Computed values

an isolated pair of neutral N and Sc atoms, lowest electronic state found, spin-unrestricted by scalar-relativistic ωB97M-V (remark: the basis may hold a barely bound electron too tightly; unlike r2SCAN's) => net number of unpaired spins at a separation of 0.5 Å 2
elementary step SiCl* + H* → HCl* + Si* on NiSi2(111) with Si termination by rev-vdW-DF2 (remark: not checked against measurements) => reaction energy with each species adsorbed separately 0.82 eV
cubic HfN (space group Fm-3m), Pt-on-N substitution (Pt_N) by optB86b-vdW on r²SCAN geometries (remark: not checked against measurements) => dissolution energy of Pt with bulk Pt and N2 as reference states 6.23 eV
isolated neutral Se–Cs atom pair, lowest electronic state found, head-on collision, by centre-of-mass energy by scalar-relativistic r²SCAN (remark: not checked against measurements) => minimum approach distance at an energy of 1000 eV 0.683 Å, minimum approach distance at an energy of 3000 eV 0.4794 Å
monoclinic HfO2(001) slab supported on non-crystalline SiO2, O atom (bonded to 2 Hf at 1.92 to 1.95 Å with an angle of 159°; 2.7 Å from the defect's centre; 0.7 Å into the monoclinic HfO2 from the interface) at an O vacancy with added 2 H (charge 0; 1.2 Å into the monoclinic HfO2 from the interface) in a stack by r²SCAN ΔSCF on HSE06 geometries (remark: atoms' shifts narrowly missed their lab check; one small model of the interface) => EB(O 1s) − mean EB(O 1s, interior of defect-free monoclinic HfO2) -0.45 eV
isolated neutral As–Tc atom pair, lowest electronic state found, spin-unrestricted by scalar-relativistic MP2 (remark: unlike r2SCAN's) => net number of unpaired spins at a separation of 0.5 Å 0.00, net number of unpaired spins at a separation of 1.3 Å 0.00, net number of unpaired spins at a separation of 1.4 Å 0.00, net number of unpaired spins at a separation of 1.5 Å 0.00, net number of unpaired spins at a separation of 1.8 Å 0.00, net number of unpaired spins at a separation of 2 Å 0.00
alpha-quartz SiO2 (space group P3221), interstitial F next to interstitial H, net spin 1 μB at charge +1 and 0 μB at charge 0, in a metastable form at charge +1 by HSE06 + one-dimensional multiphonon theory (remark: one charge would lose its carrier to a band; from an extrapolated curve; near or past the s-wave limit, so it only shows fast capture; such values missed their lab check badly, and real capture can be far faster) => hole capture cross-section σp at 300 K via direct multiphonon emission, defect charge q = 0 before capture 1.8e-19 cm², hole capture cross-section σp at 150 K via direct multiphonon emission, defect charge q = 0 before capture 1.5e-22 cm², hole capture cross-section σp at 450 K via direct multiphonon emission, defect charge q = 0 before capture 3e-18 cm², direct multiphonon hole capture coefficient at 300 K for the defect in charge state 0 1e-12 cm³/s, Ea(σp) near 300 K, q = 0 before capture 0.21 eV
the aqueous cleavage of the Si-Si bond of SiH(OH)-SiH2 in the ring SiH(OH)(SiH2)4 (a cluster model of amorphous silicon) by HF2⁻, 3 further explicit waters, etchant at 1 mol/L, associative path by PBE0-D3(BJ)/SMD//B3LYP-D4 (remark: this method missed its lab check) => Gibbs free energy barrier at 25 °C (largest rise from the reactants or any preceding minimum) 54.4 kJ/mol, common logarithm of the transition-state theory (TST) rate per bond per second in 1 molar etchant at 25 °C 3.3
bcc-Mo bicrystal, asymmetric Σ23 (5 -14 3)/(-5 -13 6), 40.5°, with O interstitial at the boundary, site ranked 63 of 86 from the most stable by a learned potential, 0.66 solute atoms per nm² by GGA-PBEsol (remark: not checked against measurements; it moved off that site as it relaxed) => segregation energy vs. lowest-energy bulk site in Mo (E_seg < 0: bound) -1.52 eV
the gas-phase dissociative electron attachment e⁻ + RhCp(PF3) → Rh(PF3)⁻ + Cp by B2GP-PLYP-D3(BJ)//ωB97X-D3(BJ) (remark: not checked against measurements; a ground state's spin is unsure) => 0 K thermochemical threshold energy 1.45 eV
reaction NbCp(CO)* → Nb(Cp)* + CO* on Si-terminated NbSi2(10-12) by RPBE//rev-vdW-DF2 (remark: this method puts whole depositions too far uphill; the surface itself rearranges) => reaction energy with each species adsorbed separately -0.82 eV
breaking of the Si-O bond in a cluster model of SiO2, Si(OSiH3)F2-OSiH3, on reaction with HCl in the aqueous phase, 3 further explicit waters, etchant at 1 mol/L, its parts already together, associative path by ωB97M-V/C-PCM//B3LYP-D4 (remark: this method missed its lab check) => ΔG(separated reactants → product complex) at 25 °C 75.2 kJ/mol
bare Mo(110) versus amorphous Si3N4 with 4.3 NH2 and 4.3 NH per nm², initial uptake of MoO2Br2 after the inhibitor (dimethylamino)trimethylsilane (100 Pa; a layer with a one-molecule gap in each cell wherever it stays), precursor at 10 Pa by transition-state theory on rev-vdW-DF2//r²SCAN+rVV10 (no better than guessing on published processes) (remark: this method missed its lab check on sticking probabilities; first steps on ideal surfaces, not a film's selectivity; one patch of a glass that a learned potential made; the slab has a lower form; this approach missed its lab check on selectivity; uptake on Mo(110) may be too high) => orders of magnitude by which uptake on Mo(110) is faster than on Si3N4 at 250 °C 0.0, orders of magnitude by which uptake on Mo(110) is faster than on Si3N4 at 400 °C 0.1, orders of magnitude by which uptake on Mo(110) is faster than on Si3N4 at 550 °C 0.3
diamond-cubic Ge (space group Fd-3m), O–F complex (O_i–F_i), in its lowest form at each charge by HSE => relaxation volume in charge state -1 with the Fermi level at the valence band maximum 16.8 Å³, ΔV_rel (q = -1, EF = EC) 8.6 Å³, minimum dE_f/dε over defect orientations for biaxial tensile strain in the (001) plane, q = -1, EF at the VBM -106 meV/%, biaxial strain coefficient of the defect formation energy ((001) plane, tensile positive), highest value over all orientations, charge state -1, Fermi energy at the valence-band edge -95 meV/%, dE_f/dε for uniaxial stress ∥ [110] (ε > 0 in tension, q = -1, EF = E_VBM, min. over orientations) -89 meV/%, max ∂E_form/∂ε for [110] uniaxial stress, tension positive, maximum taken over orientations, charge state q = -1, εF = VBM -4 meV/%
isolated neutral Mn–Ag atom pair, lowest electronic state found, spin-unrestricted by scalar-relativistic MP2 (remark: unlike r2SCAN's) => net number of unpaired spins at a separation of 0.5 Å 4
gas-phase reaction Zr(CH3O)(MeCp)2(CH3) → Zr(CH3O)(MeCp)2 + CH3 by ωB97M(2)//PBE0-D3(BJ) (remark: not checked against measurements) => enthalpy of reaction at 298 K 252.5 kJ/mol
AlH(CH3)2Cl + TaCl4 → Ta(CH3)Cl4 + AlH(CH3)Cl reaction with all species adsorbed on Al-terminated Al3Ta(110) by rev-vdW-DF2 (remark: the saddle is only one stage's, and another may be higher; the barrier may be too low, as DFT didn't follow the whole path; DFT didn't follow the whole path) => aluminum-carbon distance in the activated complex (bond being broken) 2.50 Å, length of the forming C-Ta bond in the transition state 2.60 Å, ν_imag of the transition state (magnitude, slab frozen) 130 1/cm, net Bader charge of the adsorbate at the transition state -2.98 e, ΔZPE‡ (forward) -0.04 eV
gaseous BCl(NMe2), name: chloro(dimethylamido)boron by binary-encounter-Bethe (BEB) theory on Hartree-Fock orbitals with an ωB97M-V threshold (remark: not checked against measurements) => ionization rate constant Kiz for Maxwellian electrons at Te = 2 eV 4.3e-16 m³/s, ionization rate constant Kiz for Maxwellian electrons at Te = 3 eV 2.8e-15 m³/s, ionization rate constant Kiz for Maxwellian electrons at Te = 5 eV 1.6e-14 m³/s, ionization rate constant Kiz for Maxwellian electrons at Te = 10 eV 8.4e-14 m³/s
Heusler Pd2HfAl by TASK (remark: not checked against measurements; the lattice has imaginary phonons at 295 K in one or more functionals) => Fermi surface area (both spin channels included) 28.1 Å⁻², mean Fermi velocity vF 6.11 ×10⁵ m/s, N(EF) 0.490 states/(eV atom)
HF-modified H:Si0.5Ge0.5(100)-(2×1) (4.9 added HF/nm², originally one H per dimer atom), recoil ejection of F from the surface, kick along the outward normal to the F atom, which has 1 F-Si bond to the surface and is outermost, 1.22 nm² cell at 0 K, one trajectory after a recoil of 7.923 eV by r²SCAN molecular dynamics => F kinetic energy perpendicular to the surface at 6.27 fs 6.07 eV, F kinetic energy perpendicular to the surface at 13.78 fs 3.89 eV, F kinetic energy perpendicular to the surface at 22.68 fs 2.42 eV, F kinetic energy perpendicular to the surface at 33.18 fs 1.60 eV, F kinetic energy perpendicular to the surface at 46.68 fs 1.12 eV, F kinetic energy perpendicular to the surface at 63.18 fs 0.84 eV
single Mn atom adsorbed on monolayer WSe2 by r²SCAN+rVV10 (remark: this method missed its lab check on barriers) => Ed (hopping, easiest direction) 0.130 eV
clean TiN (100) facet, reaction RuO4 → RuO3* + O* at a full inhibitor layer of trimethoxy(phenyl)silane (bound by SiPh(OMe)3 → SiC8H11O2* + CH3O*; 1.1 per nm²), less one molecule per cell,, 1.78 nm² cell by r²SCAN+rVV10 (remark: not checked against measurements; an unconfirmed saddle; other bonds change too) => apparent activation energy relative to the separated reactants -7.43 eV, shift of the transition-state energy by the inhibitor, inhibited less uninhibited surface, each at its best site -0.45 eV
gaseous WH2F3, name: trifluorodihydridotungsten by ωB97M-V//ωB97X-D3(BJ) (remark: a ground state's spin is unsure; spin-contaminated) => W 5d component of the MO hosting the attached electron after geometry relaxation of the anion 80 %, W 6s component of the MO hosting the attached electron after geometry relaxation of the anion 12 %, F 2p component of the MO hosting the attached electron after geometry relaxation of the anion 4 %, RMS radius of the excess-electron orbital in the relaxed anion 1.4 Å
isolated neutral Nb–Te atom pair, lowest electronic state found, spin-unrestricted by scalar-relativistic r²SCAN => ⟨S²⟩ value at R = 2.4 Å 3.92
reaction cyclo[CCHCHCHCHCH]* → CHCHCHCHCHC* on Si-terminated C49-TiSi2(021) (axes a < c < b) by optB88-vdW//rev-vdW-DF2 (remark: not checked against measurements) => reaction energy with each species adsorbed separately 0.48 eV
a-InZnO (In:Zn = 1:3), Zn atom (bonded to 4 O; 2.62 Å from the defect) at interstitial H (charge +1; as a hydroxyl; nearest metals Zn at 2.5 Å, Zn at 2.5 Å, Zn at 2.6 Å, Zn at 2.6 Å and Zn at 2.6 Å) by r²SCAN (remark: such values missed their lab check; a learned potential made the glass; includes a lasting rearrangement of the glass) => C_Q (e²qQ/h) of ⁶⁷Zn 27.9 MHz, EFG asymmetry parameter η 0.27
L10 PtZn (space group P4/mmm), (110) top surface, current along [001], single crystal with fully diffuse surfaces by r²SCAN + a Boltzmann size-effect model (remark: not checked against measurements; its bulk resistivity comes from a calculation that missed its lab check) => square-wire resistivity at 295 K and 5 nm linewidth 18.0 μΩ·cm, square-wire resistivity at 295 K and 10 nm linewidth 10.3 μΩ·cm, square-wire resistivity at 295 K and 20 nm linewidth 6.35 μΩ·cm
wurtzite BeO (space group P6_3mc), Hf-on-Be substitution (Hf_Be), charge +2, no free-carrier scattering, 1e20 defects/cm³, 300 K, relaxation-time approximation by PBEsol (partly with r²SCAN force constants) + T-matrix and Boltzmann transport (remark: the same calculation in r2SCAN missed its lab check on dopants that give free carriers; the defect's scattering is probably a little low; rough, as a distortion around the defect is nearly unstable) => frequency up to which the spectral thermal conductivity integrates to 50% of κ_lat 11 THz, phonon MFP at 50% thermal conductivity accumulation 35 nm
polar orthorhombic (Pca21) HfO2 with Gd on 12.5% of the cation sites and compensating vacancies on 3.12% of the O sites, (001) film at -2% biaxial strain, one quasi-random Hf28Gd4O62 cell by r²SCAN+rVV10 => CN_eff(Gd) 6.8, mean Gd bond length 2.301 Å, CN_eff(Hf) 6.6, mean Hf bond length 2.111 Å, CN_eff(O) 3.4, mean O bond length 2.124 Å
reaction CuCl* + Al* → AlCl* + Cu* on Cu(111) by RPBE//rev-vdW-DF2 (remark: the saddle is only one stage's, and another may be higher; a lower minimum lies just before the saddle; DFT didn't follow the whole path; the top lies below the separated reactants or products) => Ea relative to separately adsorbed reactants -0.42 eV
one W atom on free-standing graphene with a six-atom hole (one ring) whose 6 rim atoms each carry one H by r²SCAN+rVV10 (remark: this method missed its lab check; a lower state that displaces an atom of the sheet isn't counted) => depth of the deepest binding site below the free-atom energy (positive if bound) 1.37 eV, energy relative to bulk W at its deepest site 6.99 eV, relative energy of the deepest site (zero: adatom on pristine sheet) -0.78 eV
otherwise H-covered Si(001)-2×1, reaction Cl* + H* → HCl(g) (recombinative desorption) with one atom from each of two neighbouring top atoms that aren't dimerised (SiH-Cl and GeH-H), 2.36 nm² cell by RPBE//r²SCAN+rVV10 (remark: r2SCAN+rVV10 missed its lab check on barriers; a lower path may exist) => ΔE‡ 1.86 eV, reverse barrier from the adsorbed products 1.52 eV